{"compound": "α-Al2O3", "system": "yttrium atom occupying an aluminum lattice site neighboring a calcium atom occupying an aluminum lattice site, charge 0, spin 1/2, about C1 symmetry, nucleus: O with 3 Al at 1.87 to 1.98 Å and 1 Ca at 2.47 Å, with the most spin", "method": "DD-PBE0 on HSE06 geometries", "Fermi contact hyperfine coupling a_iso of ¹⁷O [MHz]": -55.7, "¹⁷O dipolar hyperfine coupling T (A∥ = a_iso + 2T) [MHz]": -106, "¹⁷O quadrupolar coupling constant C_Q [MHz]": -11.0, "atomic spin population (Voronoi partitioning) [electrons]": 0.664}
{"compound": "monoclinic HfO2", "space_group": "P2_1/c", "system": "niobium atom occupying a hafnium lattice site neighboring a carbon atom occupying an oxygen lattice site, charge +2, spin 1/2, on the O site with 3 Hf at a mean 2.08 Å, about C1 symmetry, nucleus: O with 1 Nb at 1.99 Å and 2 Hf at 2.12 to 2.20 Å, 2.59 Å from the atom with the most spin", "method": "r2SCAN on HSE06 geometries", "remark": "in a test radical the isotropic part was over 25% off the all-electron value", "Fermi contact hyperfine coupling a_iso of ¹⁷O [MHz]": -16.8, "¹⁷O dipolar hyperfine coupling T (A∥ = a_iso + 2T) [MHz]": -10.4}
{"compound": "monoclinic ZrO2", "space_group": "P21/c", "system": "Cr on Zr's site, charge +1, spin 1/2, about C1 symmetry, nucleus: O with 1 Cr at 1.78 Å and 2 Zr at 2.16 to 2.21 Å, 1.78 Å from the atom with the most spin", "method": "PBEsol on HSE06 geometries", "Fermi contact hyperfine coupling a_iso of ¹⁷O [MHz]": 2.52, "¹⁷O dipolar hyperfine coupling T (A∥ = a_iso + 2T) [MHz]": -11.8, "¹⁷O quadrupolar coupling constant C_Q [MHz]": -3.12, "atomic spin population (Voronoi partitioning) [electrons]": 0.040}